{"compound": "MgCd2ZnO4", "space_group": "Pm", "system": "-0.8% biaxial strain in the (100) plane", "method": "PBE+D4", "mean electron effective mass [m_e]": 0.14}